formula; case; method; remark; intrinsic coercive field from the path's steepest slope (forward) [MV/cm]; intrinsic coercive field from the path's steepest slope (backward) [MV/cm]
polar orthorhombic (Pca21) HfO2 with Si on 3.12% of the cation sites and uncompensated vacancies on 3.12% of the O sites; stress-free, one quasi-random Hf31SiO62 cell, uniform polarization reversal with oxygen crossing the cation planes, through Pbcm; GGA-PBEsol; "the same calculation in r2SCAN+rVV10 missed its lab check; real films switch at far lower fields"; 18.1; 17.6
wurtzite Al0.67Sc0.33N with 8.33% Be on the cation sublattice and 8.33% O on the anion sublattice; zero stress, single Al28Sc16Be4N44O4 SQS, homogeneous polarization switching via the nonpolar h-BN-like phase; GGA-PBEsol; "the same calculation in r2SCAN+rVV10 missed its lab check; real films switch at far lower fields"; 8.0; 9.0
wurtzite GaN with 8.33% Zn on the cation sublattice and 8.33% O on the anion sublattice; zero stress, single Ga44Zn4N44O4 SQS, homogeneous polarization switching via the nonpolar h-BN-like phase; r2SCAN+rVV10; "this method missed its lab check; real films switch at far lower fields"; 38.8; 38.8
Pca2_1 HfO2:Si (6.25% of cation sites) with the dopants placed in successive adjacent cation planes perpendicular to the polar phase's c axis; Pbcm-mediated uniform switching, O displaced through the metal planes, Hf30Si2O64 supercell, no external stress; DFT-LDA; "the same calculation in r2SCAN+rVV10 missed its lab check; real films switch at far lower fields"; 26.0; 26.1
polar Pca2₁ HfO2 containing Ba on 3.12% of cation sites together with compensating O-site vacancies on 1.56% of O sites; (111) thin film, in-plane biaxial strain -1%, one Hf31BaO63 quasirandom supercell, homogeneous ferroelectric switching along the Pbcm path in which O²⁻ penetrates the cation planes; r²SCAN; "the same calculation in r2SCAN+rVV10 missed its lab check; real films switch at far lower fields"; 19.2; 21.2
polar Pca2₁ Hf0.5Zr0.5O2 containing In on 12.5% of cation sites together with compensating O-site vacancies on 3.12% of O sites; zero external stress, one special quasi-random Hf14Zr14In4O62 cell, domain-wall-free switching with interchange of the spacer and polar layers; DFT-LDA; "the same calculation in r2SCAN+rVV10 missed its lab check; real films switch at far lower fields"; 7.6; 4.2
polar o-Hf0.5Zr0.5O2 with 6.25% of the cations replaced by Ge; (001) thin film, in-plane biaxial strain +1%, one Hf15Zr15Ge2O64 quasirandom supercell, homogeneous ferroelectric switching along the Pbcm path in which O²⁻ penetrates the cation planes; r2SCAN+rVV10; "this method missed its lab check; real films switch at far lower fields"; 19.5; 19.4
Pca2₁ ZrO2 with La on 6.25% and Ta on 6.25% of the cation sites; zero external stress, one special quasi-random Zr28La2Ta2O64 cell, domain-wall-free switching with interchange of the spacer and polar layers; r²SCAN; "the same calculation in r2SCAN+rVV10 missed its lab check; real films switch at far lower fields"; 6.9; 8.3
layer-ordered yttrium-substituted ZrO2 in the polar oIII phase (Pca2_1, 12.5 cat.% dopant filling consecutive cation planes in turn normal to a, compensated by V_O on 3.12% of the O sublattice); stress-free Zr28Y4O62 supercell, uniform ferroelectric switching through the tetragonal phase; DFT-LDA; "the same calculation in r2SCAN+rVV10 missed its lab check; the polar phase is strongly distorted; includes an atom's hop to another site; real films switch at far lower fields"; 8.6; 9.4
Pca2₁ ZrO2 with Sc on 3.12% and Ta on 3.12% of the cation sites; fully relaxed, one Zr30ScTaO64 SQS, uniform shift-across (SA) switching path through Pbcm, O passing through the cation planes; GGA-PBEsol; "the same calculation in r2SCAN+rVV10 missed its lab check; real films switch at far lower fields"; 14.5; 14.5
wurtzite AlN with In on 16.7% of the cation sites; (0001) film at +1% biaxial strain, one quasi-random Al40In8N48 cell, uniform polarization reversal through the layered hexagonal structure; DFT-LDA; "the same calculation in r2SCAN+rVV10 missed its lab check; real films switch at far lower fields"; 34.4; 34.3
wurtzite GaN with 8.33% Mg and 4.17% Nb on the cation sublattice; zero stress, single Ga42Mg4Nb2N48 SQS, homogeneous polarization switching via the nonpolar h-BN-like phase; GGA-PBEsol; "the same calculation in r2SCAN+rVV10 missed its lab check; real films switch at far lower fields"; 32.4; 33.0
polar orthorhombic (Pca21) HfO2 with Ce on 6.25% of the cation sites, with the dopants filling adjacent cation planes in turn, normal to the polar phase's c axis; stress-free, Hf30Ce2O64 cell, uniform polarization reversal with the polar and spacer layers swapping roles; GGA-PBEsol; "the same calculation in r2SCAN+rVV10 missed its lab check; another path to the same state is lower; real films switch at far lower fields"; 15.5; 15.5
HfO2 in space group Pca2₁ (No. 29); (111)-oriented film under -3% epitaxial (biaxial) strain, coherent polarization switching through the tetragonal phase; r2SCAN+rVV10; "this method missed its lab check; the tetragonal structure is distorted; real films switch at far lower fields"; 12.4; 12.5
GaN (wurtzite), B content 16.7% of cation sites; zero stress, single Ga40B8N48 SQS, homogeneous polarization switching via the nonpolar h-BN-like phase; GGA-PBEsol; "the same calculation in r2SCAN+rVV10 missed its lab check; real films switch at far lower fields"; 36.3; 35.4
polar Pca2₁ Hf0.5Zr0.5O2 containing Yb on 12.5% of cation sites together with compensating O-site vacancies on 3.12% of O sites; fully relaxed, one Hf14Zr14Yb4O62 SQS, uniform shift-across (SA) switching path through Pbcm, O passing through the cation planes; DFT-LDA; "the same calculation in r2SCAN+rVV10 missed its lab check; real films switch at far lower fields"; 25.5; 28.0
polar Pca2₁ HfO2 containing Sr on 3.12% of cation sites together with compensating O-site vacancies on 1.56% of O sites; (111) film with ε_xx = ε_yy = -2% in the film plane, one Hf31SrO63 SQS supercell, homogeneous reversal, former spacer layers carrying the polarization afterwards and former polar layers acting as spacers; r²SCAN; "the same calculation in r2SCAN+rVV10 missed its lab check; real films switch at far lower fields"; 18.6; 8.1
polar orthorhombic (Pca21) Hf0.5Zr0.5O2; (111) film at -2% biaxial strain, one quasi-random Hf16Zr16O64 cell, uniform polarization reversal through the tetragonal structure; DFT-LDA; "the same calculation in r2SCAN+rVV10 missed its lab check; real films switch at far lower fields"; 12.1; 12.9
wurtzite GaN with 4.17% Mg and 4.17% Ti on the cation sublattice; zero stress, single Ga44Mg2Ti2N48 SQS, homogeneous polarization switching via the nonpolar h-BN-like phase; r2SCAN+rVV10; "this method missed its lab check; real films switch at far lower fields"; 37.7; 37.1
polar orthorhombic (Pca21) ZrO2 with Ta on 12.5% of the cation sites and N on 6.25% of the anion sites; zero stress, one Zr28Ta4O60N4 SQS supercell, coherent switching path through the t-phase; r²SCAN; "the same calculation in r2SCAN+rVV10 missed its lab check; real films switch at far lower fields"; 7.3; 11.7
Pca2₁ ZrO2 with La on 12.5% and Nb on 12.5% of the cation sites; zero stress, one Zr24La4Nb4O64 SQS supercell, coherent switching path through the t-phase; r2SCAN+rVV10; "this method missed its lab check; the polar phase is strongly distorted; real films switch at far lower fields"; 5.4; 5.6
polar orthorhombic (Pca21) Hf0.5Zr0.5O2 with Gd on 6.25% of the cation sites and compensating vacancies on 1.56% of the O sites; (111) film at -3% biaxial strain, one quasi-random Hf15Zr15Gd2O63 cell, uniform polarization reversal through the tetragonal structure; GGA-PBEsol; "the same calculation in r2SCAN+rVV10 missed its lab check; real films switch at far lower fields"; 8.5; 4.5
AlN (wurtzite), Y content 16.7% of cation sites; (0001) epitaxial film, biaxial strain of +1%, alloy modelled by one Al40Y8N48 SQS, spatially uniform P reversal passing through hexagonal BN-like layers; DFT-LDA; "the same calculation in r2SCAN+rVV10 missed its lab check; real films switch at far lower fields"; 27.0; 26.9
polar orthorhombic (Pca21) Hf0.5Zr0.5O2 with Si on 6.25% of the cation sites and uncompensated vacancies on 3.12% of the O sites; stress-free, one quasi-random Hf15Zr15Si2O62 cell, uniform polarization reversal through the tetragonal structure; DFT-LDA; "the same calculation in r2SCAN+rVV10 missed its lab check; the polar phase is strongly distorted; real films switch at far lower fields"; 16.1; 6.8